Simulation summary

[hybrid DFT (HSE06)] triclinic RbSb2(PO4)(SO4)2(0 1 0) in P-1, half a plane of O termination above half a plane of O and OS, from the bulk band edges: valence band maximum below the vacuum level = 8.39 eV
[hybrid DFT (HSE06)] hexagonal La3MgAlS7(10-10) in P63, S termination above S and La, from the bulk band edges: valence band maximum below the vacuum level = 6.49 eV
[DFT (r2SCAN)] cubic NbFeSb(1 1 0) in F-43m, NbFeSb termination above NbFeSb, from the bulk band edges: valence band maximum below the vacuum level = 4.27 eV
[r2SCAN+U] monoclinic Ti2VO5(1 0 0) in C2/c, half a plane of VO termination above O, from the bulk band edges: valence band maximum below the vacuum level = 4.22 eV
[DFT (r2SCAN)] β-PtO2 in Pnnm, (100) surface, ending in O over Pt, from the bulk band edges: valence band maximum below the vacuum level = 7.54 eV
[DFT (r2SCAN)] reidite (ZrSiO4) in I41/a, (101) surface, ending in ZrO over O, from the bulk band edges: valence band maximum below the vacuum level = 6.50 eV
[r2SCAN+rVV10] monoclinic Mg2P2Se6(0 0 1) in C2/m, 3 Se termination above P, from the bulk band edges: valence band maximum below the vacuum level = 6.22 eV
[r2SCAN+rVV10] monoclinic BaAs2(0 1 1) in Pc, As termination above Ba, from the bulk band edges: valence band maximum below the vacuum level = 3.79 eV
[hybrid DFT (HSE06)] orthorhombic BaCaV2O7(1 0 1) in Pnma, half a plane of O termination above O, VO, O, BaVO2, half a plane of O and O, from the bulk band edges: valence band maximum below the vacuum level = 9.23 eV
[hybrid DFT (HSE06)] triclinic MgRu2O8(0 0 1) in P1, O termination above O and Ru, from the bulk band edges: valence band maximum below the vacuum level = 6.43 eV
[hybrid DFT (HSE06)] rhombohedral KTlO2(21-34) in R-3m, KTlO2 termination above KTlO2, from the bulk band edges: valence band maximum below the vacuum level = 5.27 eV
[DFT (r2SCAN)] cubic Zn4P6N12Se(2 1 1) in I-43m, half a plane of N termination above 2 P, from the bulk band edges: valence band maximum below the vacuum level = 7.16 eV
[DFT (r2SCAN)] tetragonal Ta9VO25(1 0 0) in I-4, half a plane of O termination above TaO2, from the bulk band edges: valence band maximum below the vacuum level = 7.68 eV
[DFT (r2SCAN)] rhombohedral Mg3Ga2S6(11-20) in R3, MgS2 termination above 2 Mg, from the bulk band edges: valence band maximum below the vacuum level = 6.13 eV
[r2SCAN+U] orthorhombic WOF3(1 0 1) in P212121, F termination above half a plane of F, F, F and W, from the bulk band edges: valence band maximum below the vacuum level = 8.12 eV
[DFT (r2SCAN)] monoclinic Cu2Al2Se3S(1 1 0) in C2, S termination above Al, from the bulk band edges: valence band maximum below the vacuum level = 5.47 eV
[hybrid DFT (HSE06)] ZrNb3O6 in R-3, (21-34) surface, ending in ZrNb3O6 over ZrNb3O6, from the bulk band edges: valence band maximum below the vacuum level = 4.43 eV
[DFT (r2SCAN)] CaMg5Se6 in C2/m, (11-1) surface, ending in Se over 2 Mg, from the bulk band edges: valence band maximum below the vacuum level = 6.36 eV
[r2SCAN+rVV10] monoclinic C10H8Br4CdN2(1 1 -2) in P21/c, HBr (out of HBr2) termination above N, from the bulk band edges: valence band maximum below the vacuum level = 6.54 eV
[hybrid DFT (HSE06)] monoclinic Fe(SO4)F(1 1 -1) in C2/c, O termination above S, O and 2 O, from the bulk band edges: valence band maximum below the vacuum level = 11.22 eV
[hybrid DFT (HSE06)] cubic NiSi64(1 0 0) in P-43m, 8 Si termination above NiSi8, from the bulk band edges: valence band maximum below the vacuum level = 5.00 eV
[r2SCAN+rVV10] Bi3InSn2Se8 in C2/m, (100) surface, ending in Sn over 2 Se, from the bulk band edges: valence band maximum below the vacuum level = 4.66 eV
[r2SCAN+U] tetragonal CrTiWO6(1 1 0) in P42nm, O (out of 3 O) termination above 2 O (out of 3 O) and Cr2Ti2W2O6, from the bulk band edges: valence band maximum below the vacuum level = 6.44 eV
[hybrid DFT (HSE06)] tetragonal SrCuTeF(1 0 1) in P4/nmm, Sr termination above CuF, from the bulk band edges: valence band maximum below the vacuum level = 3.09 eV